DFT results

BaSrZrTiO6 in #216 / LAK (remark: doubtful: the cell and its end members may not have kept one structure) / Ba2ZrTiO6–Sr2ZrTiO6 mixing energy (Fm-3m endmembers as reference) 5.593 meV atom⁻¹